r²SCAN run on Na4Hf5O12 (sodium hafnium oxide) (P-3m1) finished: volumetric mass density = 6.68 g/cm3, energy relative to competing phases = 84 meV atom⁻¹, crystal binding energy relative to isolated atoms = 6.52 eV per atom
an optimally tuned hybrid (PBE-based) run on ordered ZnSe0.8S0.2 (I-4) finished: tuned short-range exact-exchange admixture = 34.0 %, quadratic spread of the Wannier function used to tune the functional = 3.22 Å²
phonons at Γ and the response to a field (r2SCAN+rVV10) run on Ag2BeSiTe4 (I-4) finished: static permittivity entered in the AMSET transport calculation = 10.6, polar phonon effective energy ħω_eff = 24 meV
r²SCAN run on ZrTi2N2 (zirconium titanium nitride) (P-3m1), (01-11) facet finished: vacuum work function = 2.9 eV